PET-OMAD-S (machine-learned potential) gives YGe2 in I4/mmm an energy relative to the AlB2-type phase of 115.3 meV/atom.